Calculated properties

## reaction Ni(CH₂CHCH)* → Ni* + CH₂CHCH* on Al-terminated NiAl(100)
r2SCAN+rVV10//rev-vdW-DF2 results
remark: this method puts whole depositions too far uphill
ΔE of reaction with adsorbates at infinite separation: 0.32 eV

## Cu(100) (clean surface), ordered monolayer of the thiol C7H8S (R-SH → RS* + ½ H2, R = benzyl), 5.26 molecules per nm², 2 per cell
rev-vdW-DF2 results
remark: not checked against measurements; without the metal adatoms that real thiolates bind
average reaction energy per adsorbate (uncoated surface and gas as reference, negative = favourable): -1.67 eV
grafting energy per unit area from the vapour onto the ungrafted surface (negative = favourable): -8.8 eV/nm²

## anatase TiO₂(001), initially without adsorbates, modified by swapping 7.0 O per square nanometre for 2 F apiece, reaction O(surface) + 2 HF(g) → 2 F(surface) + H2O(g), 1.28 nm² cell
(RPA+rSE)@PBEsol//r2SCAN+rVV10 results
remark: not checked against measurements; rSE may overbind here; the starting surface has a lower form
coverage-averaged reaction energy, 0 → this coverage: -1.93 eV

## ordered In₀.₇₅Al₀.₂₅As [P4̄3m, #215], silver interstitial (Agᵢ), an ordered alloy
DD-RSH-CAM results
nearest-neighbour distance dNN of Ag (neighbour: As), charge +1: 2.66 Å

## Pt on Ru's site in amorphous Ru70Ta30, mean over sites
RPBE on r2SCAN geometries results
remark: not checked against measurements; a learned potential made the glass; sites were chosen for an easy hop of the host's atom
dopant–vacancy pair binding energy, adjacent Ru vacancy, positive if attractive: 0.16 eV
barrier to jump into a neighbouring Ru vacancy: 0.25 eV

## TiSi2 [Cmcm], P trapped at a vacancy of Si, the lowest of the inequivalent Si sites, P next to 2 Si and 6 Ti
r2SCAN results
energy quantum of the softest of the three localised phosphorus vibrations with the host held fixed: 33 meV
intermediate ħω of the three localized P modes in a rigid host lattice: 36 meV
vibrational quantum hν of P in a rigid host (stiffest of three modes): 42 meV

## magnesium monoxide, defect pair of a gallium substitutional on magnesium and a sodium substitutional on magnesium (Ga_Mg–Na_Mg), charge -1, spin 1/2, about C2v symmetry, nucleus: Mg with 6 O at 2.03 to 2.12 Å, 4.31 Å from the atom with the most spin, mean of 2 alike
r2SCAN on HSE06 geometries results
remark: this charge is never the stable one; the isotropic part lacks core polarization
isotropic HFCC of magnesium-25: -7.43 MHz
²⁵Mg axial hyperfine parameter b (A∥ = a + 2b): -0.33 MHz

## amorphous 1:4:1 indium-gallium-zinc oxide, Zn atom (bonded to 3 O; to 4 O without the defect; 3.38 Å from the defect) at an O vacancy holding one H (charge +1; as H on metal; the missing O was bonded to 1 In and 2 Ga; nearest metals Ga at 2.0 Å, In at 2.1 Å, Ga at 2.2 Å, Ga at 3.1 Å and In at 3.6 Å)
LAK on r2SCAN geometries results
remark: such values missed their lab check; a learned potential made the glass
⁶⁷Zn NQCC (C_Q): 46.5 MHz

## amorphous MgSiO3, reaction Si-O + H2 → Si-H + H-O of one molecule with one Si-O bond, at one 1.63 Å bond picked as typical, with the attacked Si bonded to 4 O, and the leaving O to 1 Si and 2 Mg at angles of 117° and 125° to the bond
r2SCAN+rVV10 results
remark: not checked against measurements; a learned potential made the glass; the search is unsure in glasses with a metal
initial-state energy (molecule next to the bond) referenced to the free gas and the bare glass: 0.38 eV

## the aqueous equilibrium [Bi(C2H8NO)(OH)(H2O)5]³⁺ + C2H7NO ⇌ [Bi(C2H6NO)(C2H8NO)(H2O)4]³⁺ + 2 H2O, ligand, in any protonation state: ethanolamine
PBE0-D3(BJ)/SMD//B3LYP-D4 with 12 explicit outer waters results
remark: the same calculation in ωB97M-V/SMD missed its lab check; the method's mean absolute error on like measurements is 3.3 log units
log K for binding at 25 °C: 7.0

## acetic acid adsorbed on bare tetragonal SrTiO3(001), TiO2-ended, coverage 0.83 per nm², intact
r2SCAN+rVV10 results
remark: the real surface's reconstruction is left out; at best metastable, as a reacted form is lower in r2SCAN+rVV10
Q_Bader(adsorbate), net: -0.07 e
vacuum level shift ΔE_vac due to adsorption: 0.23 eV

## amorphous In-Ga-Zn oxide (In:Ga:Zn = 5:1:3), Zn atom (bonded to 5 O; 3.66 Å from the defect) at an O vacancy holding one H (charge +1; as H on metal; the missing O was bonded to 1 In, 1 Ga and 1 Zn; nearest metals Ga at 1.7 Å, Zn at 1.8 Å, In at 2.3 Å, Zn at 3.4 Å and In at 3.5 Å)
r2SCAN results
remark: not checked against measurements; a learned potential made the glass; without the cell's charged background, about 0.2 eV higher per unit of positive charge; with the core hole its sign may differ
initial-state Zn 1s core-level binding energy shift relative to the Zn average in the defect-free film: -0.14 eV
initial-state ΔBE(Zn 1s) vs. the same atom without the defect: 0.07 eV